Simulation summary

Ag2 Ga1 Li4 [Cmmm, #65] by r2SCAN+rVV10 => volume 17 Å³/atom